We ran HSE06 ΔSCF on r2SCAN+rVV10 geometries on a surface Si atom (bonded to 3 Si, and to S of the adsorbate; 2.8 Å below the adsorbate-free surface's top heavy atom; one of 2 alike) beside reacted SF4 (split into F2S (on Si) and 2 × F (on Si)) on Si(100)-(2×1), with one H on each dimer atom (coverage 0.85 per nm²) (remark: its lab check passed, but had no case like this; other products may be lower) and found that its Si 2p3/2 core-level binding energy (CLBE, from the surface's pre-adsorption vacuum level, aligned to one measured peak) is 104.64 eV and its Si 2p3/2 core-level shift with respect to the substrate line is 0.73 eV.
When an O vacancy holding one H (charge 0; as H on metal; the missing O was bonded to 2 In and 1 Zn; nearest metals In at 2.0 Å, In at 2.0 Å, Zn at 3.0 Å, Zn at 3.3 Å and In at 3.7 Å) in amorphous indium zinc oxide with an atomic In:Zn ratio of 2:1 is calculated with r2SCAN meta-GGA (remark: not checked against measurements; a learned potential made the glass; it may ionize in a larger cell; this form is never the stable one in HSE06), the standard deviation of the full EPR spectrum due to In, Ga and H hyperfine splittings is 458.9 mT, the overall ESR hyperfine broadening from In, Ga and H nuclei (standard deviation σ, single dominant nucleus excluded) is 39.2 mT and the normalized participation ratio of the spin density (~170-atom cell) is 0.036.